DFT results

crystal & symmetry & method & result \\
\hline
Ti$_2$GeN & R-3m & DFT (r2SCAN) & absorptive part of the interband relative permittivity at 0.5 eV 79; absorptive part of the interband relative permittivity at 0.75 eV 54; absorptive part of the interband relative permittivity at 1 eV 32; absorptive part of the interband relative permittivity at 1.25 eV 24; absorptive part of the interband relative permittivity at 1.5 eV 17; absorptive part of the interband relative permittivity at 2 eV 20 \\
Hf$_2$NbC$_3$ & P-3m1 & DFT (r2SCAN) & absorptive part of the interband relative permittivity at 0.5 eV 58; absorptive part of the interband relative permittivity at 0.75 eV 28; absorptive part of the interband relative permittivity at 1 eV 14; absorptive part of the interband relative permittivity at 1.25 eV 9.9; absorptive part of the interband relative permittivity at 1.5 eV 8.3; absorptive part of the interband relative permittivity at 2 eV 7.6 \\
LaCu$_8$Al$_4$ & I4/mmm & DFT (r2SCAN) & absorptive part of the interband relative permittivity at 3 eV 12; absorptive part of the interband relative permittivity at 5 eV 7.5 \\
Sc8RuCu2 & C2/m & DFT (r2SCAN) & absorptive part of the interband relative permittivity at 0.5 eV 47; absorptive part of the interband relative permittivity at 0.75 eV 44; absorptive part of the interband relative permittivity at 1 eV 34; absorptive part of the interband relative permittivity at 1.25 eV 27; absorptive part of the interband relative permittivity at 1.5 eV 22; absorptive part of the interband relative permittivity at 2 eV 19 \\
MgRhIr$_2$ & Imma & DFT (r2SCAN) & absorptive part of the interband relative permittivity at 0.5 eV 98; absorptive part of the interband relative permittivity at 0.75 eV 86; absorptive part of the interband relative permittivity at 1 eV 60; absorptive part of the interband relative permittivity at 1.25 eV 46; absorptive part of the interband relative permittivity at 1.5 eV 38; absorptive part of the interband relative permittivity at 2 eV 24 \\
VMo2 & C2/m & DFT (r2SCAN) & absorptive part of the interband relative permittivity at 0.5 eV 78; absorptive part of the interband relative permittivity at 0.75 eV 51; absorptive part of the interband relative permittivity at 1 eV 46; absorptive part of the interband relative permittivity at 1.25 eV 41; absorptive part of the interband relative permittivity at 1.5 eV 33; absorptive part of the interband relative permittivity at 2 eV 27 \\
Bi9I2 & P21/m & r2SCAN+rVV10 & absorptive part of the interband relative permittivity at 3 eV 21; absorptive part of the interband relative permittivity at 5 eV 4.2 \\
Ta$_4$NbGe$_3$ & I4/mcm & DFT (r2SCAN) & absorptive part of the interband relative permittivity at 3 eV 16; absorptive part of the interband relative permittivity at 5 eV 12 \\